AgGaCl2Br2 (space group C2/m)
functional: LDA
remark: doubtful: it includes the strain energy of another functional's geometry
heat of formation: -0.92 eV atom⁻¹

Er$_2$Ni$_3$Sn$_5$ (space group Ibam)
functional: PBE
heat of formation: -0.41 eV atom⁻¹

N$_2$TaW (space group Pmm2), Pmm2 order with 17% unlike pairs
functional: optB86b-vdW
remark: doubtful: it includes the strain energy of another functional's geometry
heat of formation: -0.83 eV atom⁻¹

HfO$_6$Pb$_4$ (space group R$\bar{3}$c)
functional: PBEsol
remark: doubtful: it includes the strain energy of another functional's geometry
heat of formation: -1.69 eV atom⁻¹

Au$_2$Ga (space group P6$_3$/mmc)
functional: MACE-MPA-0 (machine-learned potential)
heat of formation: -0.10 eV atom⁻¹

MgSc$_2$ (space group P6$_3$/mmc)
functional: PET-MAD-S 1.6 (machine-learned potential)
heat of formation: 0.05 eV atom⁻¹

CdNiS$_2$ (space group R3m)
functional: PET-OMat-S (machine-learned potential)
heat of formation: -0.33 eV atom⁻¹

Ge$_5$Si$_7$ (space group Cm)
functional: RPBE
remark: doubtful: it includes the strain energy of another functional's geometry
heat of formation: 0.04 eV atom⁻¹

KMn$_8$O$_{13}$ (space group R$\bar{3}$)
functional: PBE+U
heat of formation: -1.95 eV atom⁻¹

Cr$_5$Li$_7$O$_{12}$ (space group C2/m)
functional: PBE+U
heat of formation: -2.32 eV atom⁻¹

corundum-type In2O3 (space group R-3c)
functional: r²SCAN
remark: doubtful: it includes the strain energy of another functional's geometry
heat of formation: -1.85 eV atom⁻¹
measured: formation enthalpy = -925.92 kJ/mol (α, 298 K)

ScBN2 (space group P3m1)
functional: PBEsol
heat of formation: -0.82 eV atom⁻¹

ordered Ag$_3$CrO$_4$Br$_{0.5}$Cl$_{0.5}$ (space group P4mm)
functional: revTPSS
remark: doubtful: it includes the strain energy of another functional's geometry
heat of formation: -0.74 eV atom⁻¹

Zn3SeTe2 (space group P3m1)
functional: LDA
remark: doubtful: it includes the strain energy of another functional's geometry
heat of formation: -0.47 eV atom⁻¹

Cu$_5$Fe$_4$Ge$_4$Pr (space group I4/mcm)
functional: PBE
heat of formation: -0.16 eV atom⁻¹

As$_2$CaGa$_2$ (space group R$\bar{3}$m)
functional: PBE
heat of formation: -0.64 eV atom⁻¹

eta2-AlCu (space group C2/m), started as C2/m
functional: PBEsol
heat of formation: -0.23 eV atom⁻¹
measured: formation enthalpy = -9.5 kcal/mol, or -0.206 eV/atom (298 K)

S$_5$Ta$_2$ (space group Pmmn)
functional: RPBE
remark: doubtful: it includes the strain energy of another functional's geometry
heat of formation: -0.70 eV atom⁻¹

Mn$_3$Pt (space group Pm$\bar{3}$m)
functional: PBE
heat of formation: -0.05 eV atom⁻¹

GaAl2B3Sb6 (space group P3m1)
functional: SCAN
remark: doubtful: it includes the strain energy of another functional's geometry
heat of formation: 0.29 eV atom⁻¹

InGaS3 (space group P63/mmc)
functional: SevenNet-0 (machine-learned potential)
heat of formation: -0.49 eV atom⁻¹

Bi$_5$SbSe$_6$ (space group P3m1)
functional: r2SCAN+rVV10
remark: doubtful: it includes the strain energy of another functional's geometry
heat of formation: -0.32 eV atom⁻¹

AlInMg$_3$O$_6$ (space group R3m)
functional: PBEsol
heat of formation: -2.59 eV atom⁻¹

Ge$_3$PbSi$_2$ (space group C222)
functional: r²SCAN
remark: doubtful: it includes the strain energy of another functional's geometry
heat of formation: 0.17 eV atom⁻¹